DFT results

Al₃As₆BGa₂ (Cm), (010) in-plane biaxial strain of -1.2%
functional: EV93
calculated smallest valence-to-conduction band gap at the same k-point: 0.791 eV

Sc3InGa2Al4Sb10 (C2)
functional: DD-RSH-CAM
calculated smallest valence-to-conduction band gap at the same k-point: 1.118 eV

lithium bismuthate (LiBiO₃) (R3c)
functional: RS-DDH
calculated smallest valence-to-conduction band gap at the same k-point: 1.999 eV
observed: LiBiO3 (Pccn): optical gap = 1.8 eV (diffuse reflectance)

C₂₄H₂₀Si (P-42₁c), biaxially strained by +1% in the (110) plane, cell otherwise fixed
functional: r2SCAN+D3(BJ)
calculated smallest valence-to-conduction band gap at the same k-point: 4.388 eV

FLi₆O₅P (F-43m)
functional: DFT-HSE06
calculated smallest valence-to-conduction band gap at the same k-point: 7.278 eV
median photon energy hν for optical transitions: 14.05 eV

ordered Sn₀.₂₅Ge₀.₇₅Te (R-3m)
functional: DFT-HSE06
calculated smallest valence-to-conduction band gap at the same k-point: 0.401 eV

BrCu₃I₂ (Imm2)
functional: DFT-HSE06
calculated smallest valence-to-conduction band gap at the same k-point: 2.492 eV
hole eff. mass (directional harmonic avg.): 0.519 m_0

Na2PtO3 (C2/m)
functional: CAM-B3LYP
calculated smallest valence-to-conduction band gap at the same k-point: 6.585 eV

CsN₂V (Fd-3m)
functional: DFT-HSE06
calculated smallest valence-to-conduction band gap at the same k-point: 1.280 eV
isotropic shear modulus μ (Hill approximation): 52.40 GPa
Hill-averaged Young's modulus: 137.3 GPa
C11: 168.3 GPa
C12: 96.44 GPa
C44: 67.49 GPa

CdCu₂Se₂SiTe₂ (C2), uniaxial strain ∥ [001]: -3%, transverse dimensions constant
functional: DFT-r2SCAN
calculated smallest valence-to-conduction band gap at the same k-point: 0.823 eV

monoclinic AgCNS, sheared by +4.5% between the [100] and [010] axes
functional: evGW0@r2SCAN
calculated smallest valence-to-conduction band gap at the same k-point: 4.193 eV

21R-carborundum, sheared by +6.75% between the [1-100] and [0001] axes
functional: DFT-PBEsol
calculated smallest valence-to-conduction band gap at the same k-point: 2.585 eV
observed: unstrained SiC (cubic, F-43m): smallest direct gap = 6.0 eV (300 K)

Ga₂In₂Se₃Te₃ (Cm), using the In₂Ga₂Te₃S₃ cell parameters
functional: evGW@r2SCAN
calculated smallest valence-to-conduction band gap at the same k-point: 1.373 eV

Ca₄O₁₀Ti₃ (I4/mmm)
functional: SCAN0
calculated smallest valence-to-conduction band gap at the same k-point: 4.974 eV

AcFeH₆Li (P3m1), uniaxial strain ∥ [0001]: -1.5%, transverse dimensions constant
functional: r2SCAN+SOC
calculated smallest valence-to-conduction band gap at the same k-point: 1.072 eV

BiCd₂O₆P (Cmc2₁)
functional: DFT-r2SCAN
calculated smallest valence-to-conduction band gap at the same k-point: 3.198 eV

F₈InNb (Amm2)
functional: GW (G0W0@PBEsol)
calculated smallest valence-to-conduction band gap at the same k-point: 7.348 eV
median photon energy hν for optical transitions: 14.66 eV

AlCuSiTe₄ (I-4)
functional: rSCAN
calculated smallest valence-to-conduction band gap at the same k-point: 1.675 eV

Mo3Se4Te2 (P3m1), at 2 GPa
functional: r2SCANh
calculated smallest valence-to-conduction band gap at the same k-point: 1.333 eV

C₅H₈S₃ (C2/c)
functional: rVV10
calculated smallest valence-to-conduction band gap at the same k-point: 2.202 eV

ordered Cd₀.₄Hg₀.₆S (R3m)
functional: DFT-PBEsol
remark: doubtful: the gap is so narrow that the bands may be crossed or inverted
calculated smallest valence-to-conduction band gap at the same k-point: 0.133 eV

CdGaSSb (R3m)
functional: r2SCANh
calculated smallest valence-to-conduction band gap at the same k-point: 0.983 eV

Cd₂HgTe₄Zn (Cm), sheared by +3% between the [001] and [010] axes
functional: DFT-HSE06
calculated smallest valence-to-conduction band gap at the same k-point: 1.073 eV
energy relative to the unstrained structure: 1.775 meV/atom
shearing stress (τ): 0.562 GPa

AgBSe₂ (C2/c)
functional: DFT (LDA)
calculated smallest valence-to-conduction band gap at the same k-point: 1.201 eV